Task: estimate the r2SCAN+rVV10 result for a Si atom (bonded to 3 H and Si) of intact adsorbed Si2H6 on bare monoclinic HfO2(001) (coverage 0.95 per nm²) (remark: the surface is metastable, as it has a lower form; at best metastable, as a reacted form is lower; a bond of the surface opens).
Answer: interatomic distance between bonded Si and H atoms 1.48 Å, d(Si–Si) 2.33 Å and height above the topmost non-hydrogen atom of the adsorbate-free surface 3.2 Å